{"compound": "a Si dangling bond (backed by three C) near the interface of SiO2 on 4H-SiC(1-100)", "system": "0.3 Å into the 4H-SiC from interface 2, total charge 0, reaction: Si• + H2 → Si-H + H", "method": "LC-ωPBE", "remark": "one path at one site in one model; the same calculation in HSE06 missed its lab check", "energy change from the isolated neutral dangling bond and gaseous H2 to the initial state [eV]": 0.19, "relative energy of the transition state (zero: separated neutral dangling bond and H2 gas molecule) [eV]": 0.88, "reaction energy at infinite separation of reactants and products [eV]": 0.65}
{"compound": "O_3≡Si• defect near the SiO2/Si(001) interface (model 4)", "system": "3.8 Å into the amorphous SiO2 from interface 1, total charge 0, reaction: Si• + H2 → Si-H + H", "method": "LC-ωPBE", "remark": "one path at one site in one model; the same calculation in HSE06 missed its lab check", "energy change from the isolated neutral dangling bond and gaseous H2 to the initial state [eV]": 0.20, "relative energy of the transition state (zero: separated neutral dangling bond and H2 gas molecule) [eV]": 0.63, "ΔE_FS vs. DB⁰ + H2(g) [eV]": 0.37, "reaction energy at infinite separation of reactants and products [eV]": 0.23}